DFT results

| crystal | space group | theory | cell volume per atom [A^3/atom] |
|---|---|---|---|
| YSc4Cu5 | P4/mmm | r2SCAN meta-GGA | 17.6 |
| Ca2EuAsCl3 | P4/mmm | r²SCAN+rVV10 | 27.8 |
| Hf4PdGa3 | Pmm2 | r2SCAN meta-GGA | 18.6 |
| NbMoB3 | Cmcm | r2SCAN meta-GGA | 9.7 |
| Lu3Ru2Hg | P4/mmm | r2SCAN meta-GGA | 20.0 |
| MnRh2TeO8 | P2/m | r²SCAN+U | 10.6 |
| Pt9CuGa2 | P4/mmm | r2SCAN meta-GGA | 14.8 |
| ordered Mg0.5Zn1.5Ir | Cmmm | r2SCAN meta-GGA | 14.3 |